According to LDA, MnFeTe2 in P-4m2 (remark: without LO-TO splitting) has a top zone-centre optical mode of 295 cm-1.
According to GGA-PBEsol, TiWCr2C2 in P4mm (remark: without LO-TO splitting) has a top zone-centre optical mode of 730 cm-1.
At the PET-OMat-S (machine-learned potential) level, InGaNAs in P3m1 (remark: without LO-TO splitting) shows a top zone-centre optical mode of 497 cm-1.
At the MACE-MPA-0 (machine-learned potential) level, TaMoN2 in Imm2 (remark: without LO-TO splitting) shows a top zone-centre optical mode of 555 cm-1.
At the PET-OMat-S (machine-learned potential) level, PdPt5Ge3 in Amm2 (remark: without LO-TO splitting) shows a top zone-centre optical mode of 242 cm-1.
At the PET-MAD-S 1.6 (machine-learned potential) level, HfPtGe2 in Pmn21 (remark: without LO-TO splitting) shows a top zone-centre optical mode of 243 cm-1.
According to GGA-PBE, RhPtO4 in Cmmm (remark: without LO-TO splitting) has a top zone-centre optical mode of 715 cm-1.
At the EAM (force field) level, FePdNi2 in I4/mmm (remark: without LO-TO splitting) shows a top zone-centre optical mode of 270 cm-1.
At the PET-OMat-S (machine-learned potential) level, TiCoNiAl in P4mm (remark: without LO-TO splitting) shows a top zone-centre optical mode of 363 cm-1.
At the GGA-PBEsol level, Zr4CAs4 in I4/mmm (remark: without LO-TO splitting) shows a top zone-centre optical mode of 370 cm-1.
According to GGA-PBE, Mn2NiZn in P4/mmm (remark: without LO-TO splitting) has a top zone-centre optical mode of 235 cm-1.
At the MEAM (force field) level, L12 Ni3Pd (remark: without LO-TO splitting) shows a top zone-centre optical mode of 278 cm-1.